Calculated properties

Ag<sub>3</sub>TaSe<sub>4</sub> (space group P-43m) was studied in DFT-HSE06, where its computed VBM–CBM gap equals 2.50 eV.
H2Si2O3 (space group P321) was studied in DD-r2SCANH, where its computed VBM–CBM gap equals 10.88 eV.